Simulation summary

1. Pt3Ga2GeSi3 in Pcca: DFT (r2SCAN) calculated energy gap 0.00 eV
2. Na4MgAl2GeO8 in Pc: DFT (r2SCAN) density 3.01 g/cm3, formation energy ΔEcp relative to the most competing phases 14 meV atom⁻¹, E_coh per atom 4.99 eV atom⁻¹
3. RbTlCuNbOTe3 in P21/c: DFT (r2SCAN) formation energy -0.96 eV atom⁻¹
4. Pt3Cu4Zn in P63/mmc: DFT (r2SCAN) formation energy -0.21 eV atom⁻¹
5. Ti3In2Sn in P4/mmm: DFT (r2SCAN) formation energy -0.25 eV atom⁻¹
6. Ga5Al3GeO14 in Cm, (001)-oriented surface: DFT (r2SCAN) surface energy 1.62 J/m²
7. Na4CuCl5 in P21/m: r²SCANh calculated energy gap 4.45 eV
8. ScZr3Mn2Al6 in P3m1: DFT (r2SCAN) highest magnetic moment on any atom 3.48 μ_B, magnetization 0.00 T, abs((N_↑ − N_↓)/(N_↑ + N_↓)) at EF 0.00 %, lowest energy among non-FM spin configurations, referenced to FM -54 meV per magnetic atom
9. Lu2CrO6 in C2/c: DFT (r2SCAN) net spin moment 0.00 μ_B/atom
10. Cd2GeS4 in I-4, (001)-oriented surface, different surface termination: DFT (r2SCAN) surface energy 0.79 J/m²
11. Ba11Au12As12 in P63/mcm, no spin: DFT (r2SCAN) formation energy -1.00 eV atom⁻¹
12. LaCuSb2 in P4/nmm: DFT (r2SCAN) formation energy -0.83 eV atom⁻¹
13. CaPbBi2Te5 in P3m1, (0001)-oriented surface: DFT (r2SCAN) surface energy 0.12 J/m²
14. ScWMo2 in P4/nmm: DFT (r2SCAN) net spin moment 0.00 μ_B/atom
15. HfZnSi in Pnma: DFT (r2SCAN) V/N 15.8 Å³/atom
16. Ca2VWO6 in P21/c, (010)-oriented surface: r²SCAN+U surface energy 1.36 J/m²
17. Zr2Si3 in Pmma: DFT (r2SCAN) net spin moment 0.00 μ_B/atom
18. LiVW3S8 in P63/mmc, face: (0 0 1): DFT (r2SCAN) Wulff-shape surface energy Σγ_hkl A_hkl/ΣA_hkl 0.44 J/m², percentage of total facet area from the dominant form in the equilibrium morphology 69 %, flatness of the minimum-surface-energy crystal shape 6.12, degree of elongation of the equilibrium particle shape 1, nanoparticle formation energy (size 5 nm) -0.930 eV atom⁻¹, proportion of the equilibrium crystal habit covered by {0001} faces 69 %
19. MoSiO5 in P212121: r²SCAN+U+rVV10 net spin moment 0.00 μ_B/atom
20. NaCu2O4 in P2/c, (10-1)-oriented surface: DFT (r2SCAN) surface energy 0.18 J/m²
21. Ag3Ge5As4P2 in I-42m: DFT (r2SCAN) elastic shear modulus 33 GPa, Young's modulus 86 GPa
22. Cu2TiTe4 in P-3m1: r²SCAN+D4 net spin moment 0.00 μ_B/atom
23. V2CuGa4 in P4/mbm, (201)-oriented surface: DFT (r2SCAN) work function 4.27 eV
24. tetragonal YOF, (201)-oriented surface: DFT (r2SCAN) surface energy 0.97 J/m²